| compound | space group | case | theory | remark | average electron effective mass [m0] | lab value |
|---|---|---|---|---|---|---|
| TiO2 | Fm-3m | on the lattice of ZrO2 | r²SCAN+rVV10 | - | 1.06 | unstrained TiO2 (anatase, I41/amd): electron mass 1 m_e (smallest effective mass, slightly oxygen-deficient) |
| NaLiTaNbO6 | R3 | biaxial ε∥ = +0.75%, (0001) plane | PBEsol | - | 0.99 | - |
| vanadium rhenium sulfide (VReS4) | - | two-dimensional crystal | LDA (VWN) | - | 0.51 | - |
| vanadium cobalt silicide (VCoSi) | F-43m | - | PBE | - | 0.35 | - |
| β-Zn2V2O7 | C2/m | - | PBE | doubtful | 1.38 | - |
| alpha-Si3N4 | - | biaxial ε∥ = +2.4%, (11-20) plane | PBE | - | 0.42 | Si3N4 (amorphous): electron mass 0.5 m_e (film, approximate value) |
| lead zirconium oxide (PbZrO3) | Amm2 | uniaxially strained by -2.4% along [100] | PBE | - | 0.36 | - |
| AsNbO4 | Pnna | - | PBEsol | - | 1.03 | - |
| lead titanium tungsten oxide (Pb3Ti3WO12) | R3 | - | PBEsol | - | 3.40 | - |
| ScBi2FeO6 | R3 | - | PBE | doubtful | 3.70 | - |
| sodium ytterbium telluride (NaYbTe2) | R-3m | - | r²SCAN | - | 0.44 | - |
| scandium lead niobium oxide (ScPb2NbO6) | Amm2 | biaxial ε∥ = -1.5%, (001) plane | MS2 | doubtful | 0.35 | - |